gamma′-Cu3Al | rev-vdW-DF2 | formation energy -0.2 eV/atom; vs lab value: Cu3Al (phase not stated): formation enthalpy -16.8 kcal/mol (298 K)
Zr5Si4 in #92 | optB88-vdW//rev-vdW-DF2 | formation energy -0.9 eV/atom; vs lab value: formation enthalpy -195.3 kcal/mol (298 K)